| Crystal | Symmetry | Theory | Remark | Average electron effective mass [m₀] |
|---|---|---|---|---|
| monoclinic ordered ThSe0.5S2.5 | Pm | mBJ | doubtful | 0.63 |
| rhombohedral ordered AlP0.5As0.5 | R3m | PBE | - | 0.32 |